DFT results

At the harmonic transition-state theory on RPBE//rev-vdW-DF2 level, the reaction SiF2CH3* → CH3* + SiF2* on Mo(110) shows a log10(k_f/s⁻¹) at 200 °C of 4.6, a log10(k_f/s⁻¹) at 300 °C of 5.9, a log10(k_f/s⁻¹) at 400 °C of 6.9 and a log₁₀(k_−1/s⁻¹), reverse step, per site with θ = 1 for each reacting adsorbate, T = 300 °C of 6.0. At the harmonic transition-state theory on optB88-vdW//rev-vdW-DF2 level, CH₃C(O)CHC(CH₂)O ligand transfer from adsorbed Ru(CH₃C(O)CHC(CH₂)O)(acac) to the Ru(101̄1) surface leaving adsorbed Ru(acac) (acac: acetylacetonate) (remark: the same calculation in rev-vdW-DF2 missed its lab check on barriers) shows a log10(k_f/s⁻¹) at 200 °C of 0.3, a log10(k_f/s⁻¹) at 300 °C of 3.0 and a log10(k_f/s⁻¹) at 400 °C of 4.9. At the harmonic transition-state theory on optB88-vdW//rev-vdW-DF2 level, the reaction CHCH2CH2C* → CCH2CH2C* + H* on Ir(111) (remark: the same calculation in rev-vdW-DF2 missed its lab check on barriers; the saddle has no imaginary mode on a rigid slab) shows a log10(k_f/s⁻¹) at 200 °C of 12.7, a log10(k_f/s⁻¹) at 300 °C of 12.7, a log10(k_f/s⁻¹) at 400 °C of 12.8 and a log₁₀(k_−1/s⁻¹), reverse step, per site with θ = 1 for each reacting adsorbate, T = 300 °C of 6.5. According to harmonic transition-state theory on rev-vdW-DF2, the reaction RhCp(CO)2* → Rh(cyclo[CCHCHCHCH])(CO)2* + H* on Rh(111) precovered with 10.2 O per nm² (1.57 nm² cell) (remark: this method missed its lab check on clean surfaces' barriers; may be too fast, as any rise to the separated fragments isn't counted) has a log10(k_f/s⁻¹) at 200 °C of -3.7, a log10(k_f/s⁻¹) at 300 °C of -0.8, a log10(k_f/s⁻¹) at 400 °C of 1.2 and a log10 of the unblocked reaction probability per gas-surface encounter at 300 °C (no blocking by the layer) of -0.5. At the harmonic transition-state theory on optB88-vdW//rev-vdW-DF2 level, the reaction Mo((CH3)3CN)2(N(CH3)2)2* + H* → Mo((CH3)3CN)2(N(CH3)2)* + HN(CH3)2* on Si-terminated tetragonal MoSi2(112) (remark: the same calculation in rev-vdW-DF2 missed its lab check on barriers; the barrier may be far too high, as the path may not begin at the reactant's lowest pose) shows a lg(k_f/s⁻¹) at 200 °C, site-normalised, unit coverages of -3.4, a lg(k_f/s⁻¹) at 300 °C, site-normalised, unit coverages of -0.4, a lg(k_f/s⁻¹) at 400 °C, site-normalised, unit coverages of 1.8 and a log₁₀(k_−1/s⁻¹), reverse step, per site with θ = 1 for each reacting adsorbate, T = 300 °C of -7.9. According to harmonic transition-state theory on r²SCAN+rVV10//rev-vdW-DF2, the reaction Al(N(CH3)2)* → Al* + N(CH3)2* on Al/Ir-terminated IrAl(110) (remark: the same calculation in rev-vdW-DF2 missed its lab check on barriers) has a log10(k_f/s⁻¹) at 200 °C of -3.4, a log10(k_f/s⁻¹) at 300 °C of -0.8, a log10(k_f/s⁻¹) at 400 °C of 1.0 and a log₁₀(k_−1/s⁻¹), reverse step, per site with θ = 1 for each reacting adsorbate, T = 300 °C of 8.8. According to harmonic transition-state theory on rev-vdW-DF2, CH₂CHC* + O* -> CHCHC* + OH* on Co (0001) (remark: this method missed its lab check on barriers) has a lg(k_f/s⁻¹) at 200 °C, site-normalised, unit coverages of 1.6, a lg(k_f/s⁻¹) at 300 °C, site-normalised, unit coverages of 3.6, a lg(k_f/s⁻¹) at 400 °C, site-normalised, unit coverages of 5.0 and a log₁₀(k_−1/s⁻¹), reverse step, per site with θ = 1 for each reacting adsorbate, T = 300 °C of 5.4.